HSE12 predicts that HgZn3STe3 in P3m1, no. 156 has a volume of 28.0 Å³/atom.
HSE06 predicts that LaRu2Zn2C in P4/mmm, no. 123 has a density of states within about 0.2 eV of the Fermi level of 0.357 states/eV per atom.